transition-state theory on optB88-vdW//r2SCAN+rVV10 run on methyl-terminated amorphous SiO₂ with residual OH (2.8 Si-CH₃ and 1.4 OH per nm²), a model of SiOCH, Mo(CO)6 adsorbed, 1.45 nm² supercell (remark: not checked against measurements; one patch of a glass that a learned potential made; the slab may have a lower form) finished: Arrhenius activation energy of molecular desorption at 250 °C = 0.64 eV, base-10 logarithm of the rate constant for desorption of the intact molecule in s⁻¹ at 150 °C = 9.2, base-10 logarithm of the rate constant for desorption of the intact molecule in s⁻¹ at 250 °C = 10.7, base-10 logarithm of the rate constant for desorption of the intact molecule in s⁻¹ at 350 °C = 11.7, base-10 logarithm of the rate constant for desorption of the intact molecule in s⁻¹ at 450 °C = 12.4